Simulation summary

crystal & space group & case & functional & remark & log10 of the vacancy concentration per host atom required to trap 50% of the Br at 100 °C & log10 of the vacancy concentration per host atom required to trap 50% of the Br at 400 °C & log10 of the vacancy concentration per host atom required to trap 50% of the Br at 800 °C \\
\hline
Ti$_{5}$Si$_{3}$ & P6$_{3}$/mcm, hexagonal & Br trapped at a vacancy of Ti, the lowest of the inequivalent Ti sites & DFT (r2SCAN) & not checked against measurements; includes the vacancy's move to another kind of site & -6.7 & -4.4 & -3.4 \\